Nb cluster with 5 atoms on Rh(111), most stable 3D or vertical isomer | DFT-PBEsol | shortest Nb-Nb bond length in the cluster: 2.58 Å | shortest distance to a surface Rh atom: 2.46 Å | Σq_Bader over the cluster atoms: 2.76 e | cluster net spin magnetic moment from Hirshfeld analysis: 0.0 Bohr magnetons | metal–support adhesion energy of the whole cluster, with the free cluster held in its adsorbed shape (positive if bound): 18.59 eV
monolayer MoSe2 with an adsorbed Nb_5 cluster, most stable 3D or vertical isomer | r2SCAN+rVV10 | shortest Nb-Nb bond length in the cluster: 2.33 Å | shortest distance to a surface Se atom: 2.47 Å | Σq_Bader over the cluster atoms: 1.80 e | cluster net spin magnetic moment from Hirshfeld analysis: 0.3 Bohr magnetons | metal–support adhesion energy of the whole cluster, with the free cluster held in its adsorbed shape (positive if bound): 4.70 eV